r²SCAN predicts that V4AuGa (Cmmm) has an average V Bader charge of 0.53 e, an average Au Bader charge of -1.53 e and an average Ga Bader charge of -0.60 e.

r2SCAN+U shifted to the HSE06 gap predicts that NiInF6 (P-1) has a RI (long-wavelength limit) of 1.64, a high-frequency dielectric constant of 2.70, a real part of the complex refractive index at 589 nm of 1.69, an optical anisotropy Δn in the long-wavelength limit of 0.155, a birefringence (λ = 589 nm) of 0.183 and a νd of 16.

r²SCAN gives Y3PdZn3 (Imm2) a compression modulus of 70 GPa.

r²SCAN gives Pd4Pt5Ga4 (I4/m) a formation energy of -0.56 eV per atom.

r²SCAN gives the 119Sn nuclear gamma resonance (NGR) spectrum of PdInSn3 (C2/m) an average Mössbauer isomer shift (IS) referenced to CaSnO3 or SnO2 of 2.54 mm/s.

r2SCAN+rVV10 predicts that Rb3MgCd2Cl9 (P-3m1) has an electric field gradient Vzz at Mg of 0.042 ×10²¹ V/m², an EFG asymmetry (Mg) of 0.00, an unsigned quadrupole coupling constant (QCC) of Mg of 0.200 MHz, a highest pure quadrupole resonance frequency of magnesium of 0.060 MHz, an electric field gradient Vzz at Cd of -0.143 ×10²¹ V/m² and an EFG asymmetry (Cd) of 0.00.

r²SCAN gives LuScO3 (P63/mmc) a ratio of bulk modulus to shear modulus of 2.23, a longitudinal acoustic velocity of 6.35 km s⁻¹, a shear sound velocity of 3.36 km s⁻¹, an average sound velocity of 3.76 km s⁻¹, a θD of 475 K and a κ_min of 1.3 W m-1 K-1.

r²SCAN predicts that Hf2AlSi (P21/m) has a formation energy of -0.67 eV per atom.

r²SCAN predicts that V2RuPt (C2/m) has a maximum spin moment within an atomic sphere of 0.38 Bohr magnetons.

r²SCAN gives MgNbRu2 (Fm-3m) a N(EF) of 0.68 per eV per atom.

r2SCAN+rVV10 predicts that Cu2GeTe2 (C2/c) has an average Cu Bader charge of 0.16 e, an average Ge Bader charge of 0.36 e and an average Te Bader charge of -0.34 e.

r²SCAN gives Yb3Pd4Ge4 (Immm) a N(EF) of 1.06 per eV per atom.

r2SCAN with spin–orbit coupling gives V14FeRu (P4/mmm) a MCA constant of -0.053 MJ/m³ and a magnetocrystalline energy of -0.023 meV per magnetic atom.

r²SCAN predicts that Pd2AuBi2 (C2/m) has a volume per atom of 21.5 Å^3/atom.

r2SCAN+rVV10 predicts that Rb2PoAt6 (I4/m) has an electric field gradient Vzz at Rb of -1.49 ×10²¹ V/m², an EFG asymmetry (Rb) of 0.00, an unsigned quadrupole coupling constant (QCC) of Rb of 4.80 MHz, a highest pure quadrupole resonance frequency of rubidium of 2.40 MHz, an electric field gradient Vzz at Po of 10.4 ×10²¹ V/m² and an EFG asymmetry (Po) of 0.00.

r2SCAN+U predicts that AgMnCrCl6 (P-31c) has a mean atoms-in-molecules (AIM) basin volume for Ag of 19.8 Å^3, a mean atoms-in-molecules (AIM) basin volume for Mn of 11.3 Å^3, a mean atoms-in-molecules (AIM) basin volume for Cr of 9.2 Å^3 and a mean atoms-in-molecules (AIM) basin volume for Cl of 27.2 Å^3.

r²SCAN gives Tl2Cu3AcF12 (R-3m) a formation energy of -2.46 eV per atom.

r²SCAN predicts that CoZnSn (Pnma) has a formation energy of 0.04 eV per atom.

r²SCAN predicts that Zr2FeRu5B2 (P4/mbm) has a number of electrons in occupied 4d states per Zr atom of 2.9, an occupied Zr 4d band center relative to the Fermi level of -2.76 eV, a number of electrons in occupied 3d states per Fe atom of 6.4, an occupied Fe 3d band center relative to the Fermi level of -3.33 eV, a number of electrons in occupied 4d states per Ru atom of 7.3 and an occupied Ru 4d band center relative to the Fermi level of -2.67 eV.

r²SCAN predicts that Y2Pd4Al3 (Cmce) has a plasma energy of 3.28 eV, an rms Fermi velocity ⟨v_F²⟩^(1/2) of 3.86 ×10⁵ m/s, a ρ·λ of 19.4 ×10⁻¹⁶ Ω m², a minimum plasma energy ħω_p of 3.16 eV, a maximum plasma frequency of 3.37 eV and a product of bulk resistivity and mean free path (ρ0λ) along the optimal axis of 18.4 ×10⁻¹⁶ Ω m².

r2SCAN+rVV10 gives C8H24MnN2Se10Sn4 (I-4) a net magnetization of 0.00 μB per atom.

r2SCAN+rVV10 shifted to the HSE06 gap gives K2LiScP2 (Ibam) a RI (long-wavelength limit) of 2.39, a high-frequency dielectric constant of 5.69, a real part of the complex refractive index at 589 nm of 2.69, an optical anisotropy Δn in the long-wavelength limit of 0.219, a birefringence (λ = 589 nm) of 0.403 and an E_onset (direct absorption, α = 1/μm) of 2.49 eV.

r2SCAN+U gives SrCoPoO5 (C2/c) a me* of 0.51 m₀.

r2SCAN+U+rVV10 gives Ni(SO4)2 (C2/m) a me* of 10.00 m₀.